Calculated properties

GaSbSTe$_{2}$, 2D sheet by LAK (remark: doubtful) -> E$_{vac}$ − E$_{CBM}$ 5.20 eV